Calculated properties

crystal & symmetry & system & method & remark & result \\
\hline
Ta$_{2}$Mo & P-3m1, #164 & - & MACE-MPA-0 (machine-learned potential) & - & shear modulus (VRH average) 58.47 GPa; E$_{VRH}$ 162.4 GPa; elastic tensor component C$_{11}$ 314.9 GPa; elastic tensor component C$_{12}$ 197.8 GPa; elastic tensor component C$_{13}$ 217.3 GPa; elastic tensor component C$_{33}$ 297.7 GPa \\
Co$_{3}$Ge$_{4}$ & C2/m, #12 & - & GGA-PBEsol & - & formation energy from the elements -0.22 eV/atom \\
MgRhCuSn & F-43m, #216 & - & GGA-PBEsol & - & density of states N(E) averaged over approximately E$_{F}$ ± 0.2 eV 0.406 states/eV per atom; mean carrier speed at the Fermi energy 7.974 10⁵ m/s; shear modulus (VRH average) 35.34 GPa; E$_{VRH}$ 97.16 GPa; elastic tensor component C$_{11}$ 142.8 GPa; elastic tensor component C$_{12}$ 122.3 GPa \\
Tl$_{4}$ZrTe$_{4}$ & C2/m, #12 & Sb substituting for Te (next to 4 Tl and 2 Zr), 1 out of 12 & r²SCAN & - & length of lattice vector a 15.30 Å; unit-cell parameter b 4.357 Å; cell length c 10.73 Å; doped-site bond distance d$_{avg}$, averaged over the 6 nearest neighbours 3.147 Å; atomic volume change ΔΩ/Ω$_{0}$ -1.305 % \\
LaAlSi$_{2}$ & P-3m1, #164 & (11-20) surface plane, 8.3 Å thick film & r²SCAN & - & density of states N(E) averaged over approximately E$_{F}$ ± 0.2 eV 0.369 states/eV per atom \\
SrAu8Ag3 & Cm & Zn substituting for Ag (next to 3 Ag, 12 Au and 1 Sr), 1 in 9 & AM05 & - & density of states N(E) averaged over approximately E$_{F}$ ± 0.4 eV 0.256 states/eV per atom \\
Sr$_{4}$Al$_{3}$Ga$_{3}$ & Amm2, #38 & - & GGA-PBEsol & - & cell volume per atom 28.2 A^3/atom \\
Zn$_{2}$TeS & P-4m2, #115 & - & GGA-PBEsol & - & max. Γ phonon freq. (computed cell) 272.8 cm^-1; mixing energy relative to ZnS and ZnTe in the F-43m structure 63.06 meV per atom \\
BeGeSb$_{2}$ & I-42d, #122 & Pb substituting for Ge, 1 out of 10 & TM & - & computed energy gap between occupied and unoccupied states 0.000 eV \\
Sr2ScRuO6 & R-3 & - & PBEsol+DMFT & not the ground state & long-time d-shell moment in the paramagnet (maximum over sites) 2.350 μ_B; largest instantaneous d-shell moment m$_{inst}$ 2.664 μ_B \\
La$_{2}$Y$_{2}$Ge$_{2}$O & I4/mmm, #139 & - & HISS & - & density of states N(E) averaged over approximately E$_{F}$ ± 0.2 eV 0.788 states/eV per atom \\
CaMnNiP2 & I-4m2 & (100) surface, 3.8 Å film & DFT-LDA & - & surface energy γ 1.80 J/m2 \\
Fe8N & - & (101) film, about 8 Å thick, with Co for the outermost Fe & optPBE-vdW & - & vacuum work function 5.18 eV \\
Rh$_{3}$Ru$_{5}$ & P2/m, #10 & - & GGA-PBEsol & - & formation energy from the elements 0.06 eV/atom \\
MgCd$_{2}$ZnO$_{4}$ & P2/m, #10 & neutral antisite Cd on the Zn sublattice, relative to the pure elements, supercell of 32 atoms & r²SCAN+D3(BJ) & - & formation enthalpy 0.80 eV \\
CsCl-type CaPd & Pm-3m, #221 & - & r²SCAN+D3(BJ)-ATM & - & cell volume per atom 21.2 A^3/atom \\
Y$_{2}$FeCo$_{3}$ & P6$_{3}$/mmc, #194 & (10-10) surface plane, 13.2 Å thick film & HISS & doubtful: the cells may be in different spin or electronic states, so their differences needn't come from the stated change & magnetization M 1.05 μB/atom \\
YWN$_{2}$ & Pnma, #62 & - & BEEF-vdW & doubtful: it includes the strain energy of another functional's geometry & formation energy from the elements -1.05 eV/atom \\
Ag$_{7}$CuAu & Cm, #8 & - & r²SCAN & - & cell volume per atom 16.7 A^3/atom \\
NbPd$_{14}$Ag & P4/mmm, #123 & Pt substituting for Pd (site 1 of 5), 1 out of 28 & r²SCAN & - & density of states N(E) averaged over approximately E$_{F}$ ± 0.4 eV 1.009 states/eV per atom \\
gamma-Ti3O5 & C2/c & Cd substituting for Ti (site 1 of 2), 1 in 12 & GFN1-xTB (tight binding) & - & density of states N(E) averaged over approximately E$_{F}$ ± 0.4 eV 1.404 states/eV per atom \\
Ta$_{5}$Mo$_{2}$ & - & (001)-oriented film, ~14 Å thick ({310} of the parent cubic lattice) & GGA-PBEsol & - & length of lattice vector a 3.217 Å; unit-cell parameter b 10.26 Å; average nearest-neighbour interatomic distance 2.692 Å; vertical distance between the top and bottom atoms 12.97 Å \\
RbSO2H & C2/m, monoclinic & F_O defect (site 2 of 3), on 1 of 16 sublattice sites & DFT-LDA & - & net μ$_{spin}$ per cell 1 μ_B; largest local spin magnetic moment μ$_{spin}$ 0.300 μ_B \\
MgAgCuIn & F-43m & (110) surface, 9.2 Å film & GGA-PBEsol & doubtful & density of states N(E) averaged over approximately E$_{F}$ ± 0.2 eV 0.283 states/eV per atom \\
BaRu$_{2}$Ge$_{2}$ & Fddd, #70 & - & GAM & doubtful: it includes the strain energy of another functional's geometry & formation energy from the elements -0.20 eV/atom \\
tetragonal Cu$_{3}$AsS$_{4}$ & - & Se substituting for Cu (site 1 of 2), 1 out of 12 & r²SCAN+D4 & - & density of states N(E) averaged over approximately E$_{F}$ ± 0.4 eV 0.380 states/eV per atom \\
TiHf$_{2}$NbC$_{4}$ & R3m, #160 & - & PET-OMAD-S (machine-learned potential) & - & shear modulus (VRH average) 170.8 GPa; E$_{VRH}$ 415.7 GPa; elastic tensor component C$_{11}$ 465.1 GPa; elastic tensor component C$_{12}$ 127.7 GPa; elastic tensor component C$_{13}$ 144.1 GPa; elastic tensor component C$_{33}$ 439.4 GPa \\
HfZr$_{2}$TiS$_{4}$O$_{4}$ & C2, #5 & - & r²SCAN & doubtful & m$_{e}$* 0.65 mₑ \\
BaAu2GaGe & Cmme & Cu substituting for Ga, 1 in 6 & PET-OMAD-S (machine-learned potential) & - & energy of substitution 0.94 eV \\
GaZnAu4Ce & I-4m2 & - & PBEsol+SOC & - & magnetization M 0.06 μB/atom \\
In$_{2}$AlSb$_{3}$ & Pmmn, #59 & (100) surface plane, 12.5 Å thick film & SOGGA & - & surface energy γ 0.53 J/m2 \\
TiAu2Sn & P4/mmm & neutral Au vacancy, 32-atom cell & GGA-PBEsol & - & density of states N(E) averaged over approximately E$_{F}$ ± 0.4 eV 0.730 states/eV per atom \\